VTaN2 (100) surface [Imm2], 8.5 Å thick / LDA / electronic density of states near the Fermi level (within about 0.2 eV) 0.671 states/eV per atom
Si3C2Ge [C2221] / GLLB-SC / CBM effective mass 0.26 m_e
alpha-WP2 (100) surface, 3.7 Å thick / PBEsol / work function Φ 4.76 eV
InGaAl2N4 [Cm], neutral N-on-Ga antisite, 32-atom cell, from the pure elements / optB88-vdW (remark: doubtful: it includes the strain energy of another functional's geometry) / formation enthalpy 6.14 eV
SnSi5C3Ge3 [P1], Sb_Ge center (site 1 of 3), on 1 of 6 sublattice sites / r2SCAN+SOC / electronic density of states near the Fermi level (within about 0.4 eV) 0.128 states/eV per atom
Pb2CrO5 [C2/m], V_O^{×} center (site 3 of 4), 32-atom simulation cell, with respect to the elemental phases / r2SCAN+rVV10 (remark: doubtful: it includes the strain energy of another functional's geometry) / formation enthalpy 3.18 eV
InSbTe3 [R3m], freestanding sheet, 3-layer slab / PBE+D3(BJ) (remark: doubtful) / work function Φ 4.47 eV
CdHgTe2 [Cm], neutral Te vacancy (site 5 of 6), 36-atom cell / PBEsol / mean radial shift ⟨Δr⟩ of the defect's first neighbours (negative if inward) -0.229 Å / max. displacement of host atoms 2.389 Å
BiSbTe3 [C2/m], freestanding sheet, 2-layer slab / PBE+D3 / CBM effective mass 0.09 m_e
AlGaP2 [P-4m2] / GFN1-xTB (tight binding) / polycrystalline shear modulus in the Voigt-Reuss-Hill approximation 37.47 GPa / Hill-averaged Young's modulus 95.23 GPa / C11 126.4 GPa / C12 30.00 GPa / C13 51.74 GPa / C33 103.5 GPa
Zn3MgO4 [P-43m] / PBEsol+D3(BJ) / V/N 11.6 Å³/atom
AlGaCu2O4 (11-20) surface [P-3m1], 5.9 Å thick / PBE / mean nearest-neighbour distance 1.841 Å / film thickness (nucleus to nucleus) 4.735 Å / separation of the closest pair of atoms 1.780 Å